Calculated properties

Task: estimate the PBEsol result for Ge2SiN4 in Cc (remark: doubtful).
Answer: hole mass (harmonic mean over directions) 1.287 m_e

Q: What does PBE give for LaLuO$_3$ in P3m1, trigonal (under an applied pressure of 8 GPa)?
A: The lattice constant a is 3.719 Å, the lattice constant c is 5.789 Å, the density is 8.666 g/cm³, the mean distance to the nearest neighbour is 2.252 Å, the shortest distance from La to its first shell of neighbours is 2.309 Å and the longest distance from La to its first shell of neighbours is 2.592 Å.

Q: What does r2SCAN+D3(BJ) give for SrCaTi$_2$O$_6$ in I-42m, tetragonal (shear strain of +4.5% between the [100] and [001] directions)?
A: The computed smallest direct gap is 2.738 eV.

Q: What does GFN1-xTB (tight binding) give for GeC in R3m, rhombohedral?
A: The volume is 12.4 Å³/atom.

Q: What does MS2 give for MnGa$_2$PbO$_6$ in P-6m2, hexagonal?
A: The net moment is 0.40 μB/atom.

Q: What does B3LYP give for WMoTe4 in P-6m2 (at 4.5 GPa)?
A: The computed smallest direct gap is 1.707 eV.

Q: What does PBEsol give for Cd$_2$SeTe in P3m1, trigonal?
A: The shear modulus (Hill average) is 14.02 GPa, the Young's modulus (Hill average) is 38.16 GPa, the elastic constant C11 is 65.85 GPa, the elastic constant C12 is 38.76 GPa, the elastic constant C13 is 32.21 GPa and the elastic constant C33 is 74.10 GPa.

Q: What does PBE give for Mg3SSeTe in P3m1?
A: The energy of formation is -1.14 eV/atom.